Simulation summary

At the r2SCAN meta-GGA level, the 193Ir Mössbauer resonance in AlIr2Sc (P4/mmm) shows an Ir IS vs. Ir metal of 0.15 mm/s.
According to r2SCAN meta-GGA, Ge4La3Rh4 (I-43m) has an Im ε_inter at ħω = 0.5 eV of 33, an Im ε_inter at ħω = 0.75 eV of 31, an Im ε_inter at ħω = 1 eV of 31, an Im ε_inter at ħω = 1.25 eV of 24, an Im ε_inter at ħω = 1.5 eV of 25 and an Im ε_inter at ħω = 2 eV of 17.